crystal & space group & case & method & remark & result \\
\hline
BP & F4̄3m, cubic & Na interstitial at the (111) CTB, a rotation twin, charge +1, relative to its lowest site in the bulk on the polar fault's lower-energy side & HSE06 on r²SCAN geometries (VASP) & not checked against measurements; uncertain by about 0.005 eV from the potential step across the fault & site energy at 0.1 Å from the fault center toward the anion face, next to 3 B and 3 P -0.981 eV \\
Pt & Fm3̄m, cubic & Co solute atom at the (111) surface, unreconstructed, with the B step (close-packed, with a triangular microfacet), on the vicinal (332) surface with terraces 12.8 Å wide, one Co per 8.3 Å of step, relative to Co in place of a top-layer Pt atom in the terrace's middle & RPBE on rescaled PBEsol geometries & not checked against measurements & E_site (solute replacing Pt at the step edge) 0.00 eV; site energy of the solute embedded in the lower terrace in place of a top-layer platinum atom at the step foot -0.01 eV; site energy as a step-attached adatom (extra Pt atom referenced to the bulk) 0.45 eV; site energy as a terrace adatom (extra Pt atom referenced to the bulk) 0.92 eV \\
Ag & Fm3̄m, cubic & calcium on a silver site at a coherent twin boundary (CTB) on (111), relative to its site in the bulk & r²SCAN (VASP) & not checked against measurements & E_seg (hexagonal stacking, 0.0 Å from the fault midplane) -0.020 eV; E_site at d = 2.4 Å from the fault center (cubic layer) -0.013 eV; E_site at d = 4.8 Å from the fault center (cubic layer) 0.000 eV \\
InP & F4̄3m, cubic & Mn_In at the ISF on the (111) plane, charge -1, relative to its site in the bulk on the polar fault's lower-energy side & PBEsol on rescaled r²SCAN geometries (VASP) & not checked against measurements; uncertain by about 0.005 eV from the potential step across the fault & E_seg (hexagonal stacking, 0.4 Å from the fault midplane toward the cation face) 0.031 eV; site energy E_site in hexagonal (ABA) stacking at a distance of 3.0 Å from the central plane of the fault in the anion-face direction 0.008 eV \\
Al₃Sc & Pm3̄m, cubic & copper on an aluminum site at a coherent twin boundary (CTB) on (111), a mirror twin, relative to its site in the bulk & r²SCAN (VASP) & not checked against measurements & segregation energy at a site with 8 aluminum and 4 scandium neighbours, 0.0 Å from the fault centre -0.117 eV; segregation energy at a site with 8 aluminum and 4 scandium neighbours, 2.3 Å from the fault centre 0.034 eV; segregation energy at a site with 8 aluminum and 4 scandium neighbours, 4.7 Å from the fault centre 0.007 eV \\
Si & P6₃/mmc, hexagonal & O substituting for Si at the I3-type (T2) stacking fault on the (0001) plane, charge 0, relative to its site in the bulk & r²SCAN (VASP) & not checked against measurements & E_seg (hexagonal stacking, 1.2 Å from the fault midplane) 0.044 eV; E_site at d = 2.0 Å from the fault center (cubic layer) 0.009 eV; E_site at d = 4.3 Å from the fault center (cubic layer) 0.014 eV; E_seg (hexagonal stacking, 5.1 Å from the fault midplane) 0.046 eV; E_seg (hexagonal stacking, 13.8 Å from the fault midplane) 0.000 eV \\
Cu & Fm3̄m, cubic & Zn solute atom at the (100) surface, unreconstructed, with the step along [011], on the vicinal (9 -1 1) surface with terraces 11.4 Å wide, one Zn per 7.6 Å of step, relative to Zn in place of a top-layer Cu atom in the terrace's middle & RPBE on rescaled PBEsol geometries & not checked against measurements & E_site (solute replacing Cu at the step edge) -0.01 eV; site energy of the solute embedded in the lower terrace in place of a top-layer copper atom at the step foot 0.09 eV; site energy as a step-attached adatom (extra Cu atom referenced to the bulk) 0.11 eV; site energy as a terrace adatom (extra Cu atom referenced to the bulk) 0.43 eV \\
C & Fd-3m & interstitial H at the intrinsic stacking fault on (111), charge +1, relative to its lowest site in the bulk & r²SCAN (VASP) & not checked against measurements; a relaxation didn't converge & relative energy of the site adjacent to 2 carbon atoms at a distance of 0.1 Å from the middle of the fault -0.074 eV; relative energy of the site adjacent to 2 carbon atoms at a distance of 1.0 Å from the middle of the fault -0.194 eV; relative energy of the site adjacent to 2 carbon atoms at a distance of 1.9 Å from the middle of the fault -0.018 eV; relative energy of the site adjacent to 2 carbon atoms at a distance of 3.1 Å from the middle of the fault 0.031 eV; relative energy of the site adjacent to 2 carbon atoms at a distance of 4.4 Å from the middle of the fault 0.048 eV; relative energy of the site adjacent to 2 carbon atoms at a distance of 4.6 Å from the middle of the fault 0.042 eV \\
GaAs & F-43m & Mn on Ga's site at the coherent twin boundary on (111), a rotation twin, charge -1, relative to its site in the bulk on the polar fault's lower-energy side & r²SCAN (VASP) & not checked against measurements; uncertain by about 0.005 eV from the potential step across the fault & site energy E_site in hexagonal (ABA) stacking at a distance of 1.2 Å from the central plane of the fault in the anion-face direction -0.021 eV; E_seg (cubic stacking, 2.0 Å from the fault midplane toward the cation face) 0.000 eV; E_site (cubic stacking, 4.5 Å from the fault midplane toward the anion face) -0.002 eV; E_seg (cubic stacking, 5.3 Å from the fault midplane toward the cation face) 0.003 eV \\
CdSe & P6₃mc, hexagonal & substitutional Mg solute on the Cd site at the (0001) deformation fault (I2), charge 0, relative to its site in the bulk & HSE06 on r²SCAN geometries (VASP) & not checked against measurements & E_seg (cubic stacking, 0.4 Å from the fault midplane toward the cation face) 0.007 eV; E_site (cubic stacking, 3.1 Å from the fault midplane toward the anion face) 0.002 eV \\
AlP & F4̄3m, cubic & O_P at the ISF on the (111) plane, charge +1, relative to its site in the bulk on the polar fault's lower-energy side & r²SCAN (VASP) & not checked against measurements; uncertain by about 0.005 eV from the potential step across the fault & site energy E_site in hexagonal (ABA) stacking at a distance of 0.4 Å from the central plane of the fault in the anion-face direction 0.008 eV; E_seg (hexagonal stacking, 2.8 Å from the fault midplane toward the cation face) -0.033 eV; E_site (cubic stacking, 3.6 Å from the fault midplane toward the anion face) 0.082 eV; E_seg (cubic stacking, 5.9 Å from the fault midplane toward the cation face) -0.015 eV; E_site (cubic stacking, 9.9 Å from the fault midplane toward the anion face) 0.069 eV \\